We ran r2SCAN+rVV10 on the removal of one surface atom as SiCl2(g) on Si(100) 2×1 with both atoms of every dimer bearing one H, after 3.4 HCl per nm² have adsorbed (cell area 1.18 nm²) (remark: not checked against measurements; a rebuilt layer, which a real surface needn't reach; an upper bound) and found that its removal energy (at the easiest site found, with any ligands taken from the surface) is 2.11 eV.